crystal  case  theory  remark  result
non-crystalline SiO2 with 4.1 surface OH groups per square nanometer  reaction O-[C4H12NSi]* + MoF6 → O-MoF5* + [C4H12NSi]F at a full inhibitor layer of bis(dimethylamino)dimethylsilane (bound by SiMe2(NMe2)2 + H* → SiC4H12N* + C2H7N; 2.1 per nm²), less one molecule per cell,, 1.45 nm² cell  optB88-vdW//r²SCAN+rVV10  not checked against measurements; its electronic state is in doubt; one patch of a glass that a learned potential made; the reference layer relaxed to a lower form; the slab has a lower form  apparent barrier (transition state vs. separated reactants) 1.46 eV; activation energy E_a referenced to the adsorbed state 2.08 eV
AlH2F* dissociation to AlHF* + H* at the (0001) surface of ruthenium  -  rev-vdW-DF2  -  Al-H bond length in the transition state (breaking bond) 2.48 Å; magnitude of the TS imaginary frequency with the slab atoms held fixed 415 cm-1; q_ads(TS), net Bader charge 0.59 e
Al(N(CH3)2)(CH3) adsorbed on Mo(110)  -  RPBE//rev-vdW-DF2  the same calculation in rev-vdW-DF2 missed its lab check  formation energy taking Al(s), CH4(g), NH3(g) and H2(g) as the reference states 1.68 eV
InGaZnO4 with an amorphous structure  O atom (bonded to 1 In, 2 Ga and 1 Zn; 3.15 Å from the defect) at interstitial H (charge -1; as a hydroxyl; nearest metals Zn at 2.3 Å, Ga at 2.5 Å, Zn at 2.8 Å, Ga at 2.9 Å and Ga at 3.2 Å)  r2SCAN meta-GGA  not checked against measurements; a learned potential made the glass; it may ionize in a larger cell; metals trap two of the electrons, and in HSE06 such forms are almost never as stable as charge +1; includes a lasting rearrangement of the glass; without the cell's charged background, about 0.2 eV higher per unit of positive charge; with the core hole its sign may differ  initial-state O 1s binding energy relative to the average for oxygen in the defect-free film 0.09 eV; initial-state O 1s core-level binding energy shift relative to the same atom in the defect-free structure -0.14 eV